First-principles data

At the HSE06@PBE level, the lithium thiogallate(100) surface (Pmn2_1, orthorhombic) (5.7 Å film) shows an ionisation energy of 6.89 eV.
Measurements on NbC (Fm-3m) find a formation enthalpy of -0.7286 eV/atom (face-centred cubic). At the DFT (PBEsol) level, rock-salt NbC (Fm-3m) shows a heat of formation of -0.65 eV atom⁻¹.
According to DFT-LDA, a sheet of ordered MoS1.5Se0.5 (Cm, monoclinic) (1 layer) has a computed direct gap Eg,dir of 1.691 eV.
According to revPBE+D3(BJ), the (100) surface of beta-Ga2O3 (C2/m) (11.9 Å film) (remark: doubtful: it includes the strain energy of another functional's geometry) has a surface formation energy of 0.81 J/m^2.
According to revPBE+D3(BJ), a sheet of bismuth telluroiodide (P3m1, trigonal) (1 layer) has a heat of formation of -0.37 eV atom⁻¹.
According to DFT (PBE), the CsGaS2-mC16(001) surface (11.1 Å film) has an average nearest-neighbor distance ⟨dNN⟩ of 2.601 Å, a slab thickness between the outermost nuclei of 10.05 Å and a shortest nearest-neighbor distance of 2.141 Å.
According to DFT (PBE), CuAlSnO4 (Imma) has a lattice parameter along the a axis of 5.842 Å, a b lattice parameter of 6.353 Å and a cell parameter along the c axis of 8.660 Å.
At the DFT (PBEsol) level, the neutral molybdenum vacancy (V_Mo) in Mo4NbY (F-43m, cubic) (24-atom cell, from the pure elements) shows an energy of formation of 3.12 eV.
According to DFT-LDA, an arsenic dopant on a tellurium site (As_Te) (next to 3 Ti) in MoTe4Ti (P-6m2, hexagonal) (1 in 16) has a DOS near EF (about ±0.4 eV) of 0.429 states/eV per atom.
At the DFT (PBEsol) level, a sheet of SSeSn (remark: doubtful) shows an ionisation energy of 6.11 eV.
At the DFT (PBE) level, a (0001) film of Co (about 12 Å thick, with Cu for the outermost Co) shows a magnetic moment of 1.08 μ_B/atom.
According to DFT (PBE), the (010) surface of Rh2SiGe (Pmc21) (6.4 Å film) has a DOS near EF (about ±0.2 eV) of 0.400 states/eV per atom.